Calculated properties

formula	symmetry	case	functional	V/N [Å³/atom]
monoclinic MoNb<sub>2</sub>Ti<sub>2</sub>N<sub>5</sub>	Cm	biaxially strained by +3.6% in the (001) plane	DFT (PBEsol)	10
hexagonal ScB<sub>2</sub>N<sub>3</sub>	P-6m2	-	PBE+D3(BJ)	11
tetragonal ScRuLa<sub>2</sub>O<sub>6</sub>	P4/mmm	under 3 GPa	DFT (PBEsol)	12
hexagonal ordered Ba<sub>0.75</sub>Sr<sub>0.25</sub>	P6<sub>3</sub>/mmc	-	PBE+D3	62
monoclinic Hf<sub>2</sub>ScLaO<sub>7</sub>	C2/c	C2 chemical order, 33% hetero-pairs	SevenNet-0 (machine-learned potential)	17
Ti3Nb2Al3	P63/mcm	+1.5% biaxial strain in the (10-10) plane	DFT (PBEsol)	17
ScTaS2	P-3m1	+3% biaxial strain in the (11-20) plane	DFT (PBE)	17
Zn2AgAl	F-43m	-	rev-vdW-DF2	16